First-principles data

Q: What does r2SCAN+rVV10 with HSE06 band edges give for a H vacancy in C6H3N2SBr [P-1, #2] (2i site at (0.16, 0.39, 0.13), in equilibrium with the host's decomposition products) (remark: further charges may be stable)?
A: The defect formation energy of the +1 charge state for EF at the valence band edge is 2.34 eV, the defect formation energy of the 0 charge state for EF at the valence band edge is 1.80 eV and the defect formation energy of the -1 charge state for EF at the valence band edge is 4.82 eV.

Q: What does r2SCAN with HSE06 band edges give for a Sb dopant on a Ge site in Sr7GeN6 [Pbcn, #60] (in equilibrium with the competing phases the host would decompose into)?
A: The defect formation energy of the +1 charge state for EF at the valence band edge is 1.74 eV, the defect formation energy of the 0 charge state for EF at the valence band edge is 3.88 eV and the defect formation energy of the -1 charge state for EF at the valence band edge is 6.51 eV.